Calculated properties

Rb2K4AsBi (Amm2) | HSE06 | cell volume per atom 44 Å³/atom
Co6Ni2ScTi3 (R3m, no. 160) | SOGGA | N(E) within ~0.4 eV of EF 1.289 states/eV per atom | spin polarisation in the vicinity of the Fermi level -26.67 % | highest spin magnetic moment among all atomic sites 1.042 Bohr magnetons